Calculated properties

hybrid DFT (HSE06) run on monoclinic Rb2I2BrCl in Cm, +2.25% shear strain between [001] and [010] finished: calculated bandgap = 2.96 eV
hybrid DFT (HSE06) run on tetragonal Pt2IrTi in P4/mmm finished: calculated bandgap = 0.00 eV